{"compound": "Y3SiN2", "space_group": "P63/mmc", "method": "DFT-r2SCAN", "rigidity modulus [GPa]": 84, "tensile modulus [GPa]": 207}
{"compound": "Bi₈IrO₂₈Si₇", "space_group": "P1", "method": "DFT-r2SCAN", "rigidity modulus [GPa]": 38, "tensile modulus [GPa]": 94}
{"compound": "V6GeSi", "space_group": "Pm-3", "method": "DFT-r2SCAN", "rigidity modulus [GPa]": 84, "tensile modulus [GPa]": 220}
{"compound": "Zr3SnC", "space_group": "Pm-3m", "method": "r²SCAN+rVV10", "rigidity modulus [GPa]": 24, "tensile modulus [GPa]": 68}
{"compound": "intermetallic Ca₃Au₅", "space_group": "P6̄2m", "method": "DFT-r2SCAN", "rigidity modulus [GPa]": 27, "tensile modulus [GPa]": 71}
{"compound": "La₂Pd₅Ge₂ (lanthanum palladium germanide)", "space_group": "R3̄m", "method": "DFT-r2SCAN", "rigidity modulus [GPa]": 29, "tensile modulus [GPa]": 80}
{"compound": "intermetallic Zr₆ZnGa", "space_group": "Pm3̄", "method": "DFT-r2SCAN", "rigidity modulus [GPa]": 60, "tensile modulus [GPa]": 151}
{"compound": "intermetallic Ta₁₁V₄", "space_group": "P4₂/mnm", "method": "DFT-r2SCAN", "rigidity modulus [GPa]": 68, "tensile modulus [GPa]": 184}
{"compound": "Zr₄Ni₂N (zirconium nickel nitride)", "space_group": "Fd3̄m", "method": "DFT-r2SCAN", "rigidity modulus [GPa]": 74, "tensile modulus [GPa]": 192}
{"compound": "intermetallic LiLaPd₂", "space_group": "Pmmn", "method": "DFT-r2SCAN", "rigidity modulus [GPa]": 20, "tensile modulus [GPa]": 54}
{"compound": "NaCu₂S₂ (sodium copper sulfide)", "space_group": "P3̄m1", "method": "DFT-r2SCAN", "rigidity modulus [GPa]": 25, "tensile modulus [GPa]": 66}
{"compound": "Sc₄GaS₂ (scandium gallium sulfide)", "space_group": "Cmcm", "method": "r²SCAN+rVV10", "rigidity modulus [GPa]": 50, "tensile modulus [GPa]": 127}
{"compound": "Ti6AlSi", "space_group": "P-6m2", "method": "DFT-r2SCAN", "rigidity modulus [GPa]": 43, "tensile modulus [GPa]": 117}
{"compound": "LaMo6Se4S4", "space_group": "P1", "method": "DFT-r2SCAN", "rigidity modulus [GPa]": 38, "tensile modulus [GPa]": 99}
{"compound": "Dy₄S₄Te₃", "space_group": "C2/m", "method": "r²SCAN+rVV10", "rigidity modulus [GPa]": 29, "tensile modulus [GPa]": 74}
{"compound": "B₃C₂Nb₄", "space_group": "Cmcm", "method": "DFT-r2SCAN", "rigidity modulus [GPa]": 208, "tensile modulus [GPa]": 505}